Calculated properties

formula; case; method; remark; ¹⁷O a_iso [MHz]; ¹⁷O hyperfine principal value (smallest in magnitude) [MHz]; principal value of A(¹⁷O) with the second-largest magnitude [MHz]; largest-magnitude ¹⁷O A-tensor principal component [MHz]
InGaZnO₄ in the amorphous phase; "O atom (neighbours Ga at 1.88 Å (which has 3 O), Ga at 1.90 Å (4 O), Ga at 1.98 Å (5 O), In at 2.63 Å (6 O); 3.23 Å from the defect) at an O vacancy (charge +1; the missing O was bonded to 1 Ga and 3 Zn; nearest metals Ga at 1.6 Å, Zn at 2.0 Å, Zn at 2.7 Å, Zn at 2.8 Å and Ga at 3.6 Å)"; LAK on r2SCAN geometries; "not checked against measurements; a learned potential made the glass; this form is never the stable one in HSE06"; -25.3; -14.0; -14.1; -47.8